First-principles data

crystal & space group & system & method & result \\
\hline
AuO & C2/m & cadmium in an interstitial position (Cd_i) & the study of a defect (r2SCAN+rVV10, against HSE06's band edges) & formation energy of the defect with the Fermi level at mid-gap, under growth conditions that favour it 3.28 eV; interstitial formation energy at mid-gap (elemental reference) 0.02 eV \\
BaTi5O11 & P21/c & scandium-for-titanium substitution (ScTi) & the study of a defect (r2SCAN, against HSE06's band edges) & formation energy of the defect with the Fermi level at mid-gap, under growth conditions that favour it 0.68 eV \\